Simulation summary

- WVNbZr (F4̄3m, #216): PBEsol elastic constant C44 30.35 GPa, Drude plasma energy (mean over directions) 7.070 eV, resistivity times mean free path, ρλ (mean over directions) 4.865 10⁻¹⁶ Ω m², Poisson's ratio (Hill average) 0.397, longitudinal speed of sound in a polycrystal 4.779 km/s, transverse speed of sound in a polycrystal 1.978 km/s
- CdRbCs₂F₆ (C2/m, #12): N12 density of states within about 0.2 eV of the Fermi level 0.935 states/eV per atom
- Al₃P₂Sb (I4̄m2, #119): PBEsol volume 23.1 Å³ per atom
- BaScSiF (P4/nmm), -1.5% biaxial strain in the (100) plane: HSE06 (remark: without LO-TO splitting) highest zone-center phonon frequency 325 cm⁻¹
- Cd2OS (P3m1), at 1 GPa: r²SCANh volume 20.1 Å³ per atom
- GaAlPBi (Pmm2): HSE06 theoretical band gap 0.39 eV
- Cu₂CoBaO₄ (P4/mmm, #123), in the unit cell of SrCoCu₂O₄: PBEsol density of states within about 0.2 eV of the Fermi level 0.691 states/eV per atom, spin polarisation near the Fermi level -76.46 %, largest spin moment on one atom 1.316 μB
- cubic FeSrO₃: r²SCAN+rVV10 density of states within about 0.2 eV of the Fermi level 0.170 states/eV per atom, spin polarisation near the Fermi level 10.94 %, largest spin moment on one atom 3.335 μB [measured: ordered moment 2.7 μB (cubic perovskite, for Fe, 77 K, stoichiometric, helical order)]
- Sr2Mg2SiGe (Pmc21): r²SCAN density 3.515 g/cm³, mean distance to the nearest neighbour 2.947 Å, lattice constant a 4.609 Å, lattice constant b 8.498 Å, lattice constant c 7.828 Å, mean distance from Si to its 9 nearest neighbours 3.104 Å
- Pb₂Ge₃C (Cm, #8), at 2 GPa: r²SCAN density of states within about 0.2 eV of the Fermi level 0.112 states/eV per atom
- Ga₄CO₄ (I4̄, #82), +1.5% strain along [110], no Poisson relaxation: HSE06 theoretical smallest direct gap 3.435 eV
- PtSeBr₂ (P2₁/m, #11): rVV10 lowest optical phonon at the zone centre (negative if imaginary) 46.97 cm⁻¹